Simulation summary

## MgCd2WO6 (space group R3), +1.5% shear strain between [0001] and [11-20]
DFT-PBEsol results
lowest zone-centre optic mode frequency (negative when imaginary): 40.01 cm^-1
average high-frequency dielectric constant: 5.524
n_avg (long-wavelength limit, mean over directions): 2.350

## Sr2LuSbO6 (space group C2/m, monoclinic)
DFT (r2SCAN) results
ε(0): 18.3
measured: Sr2LuSbO6 (cubic): static permittivity 11.3 (at 1 MHz)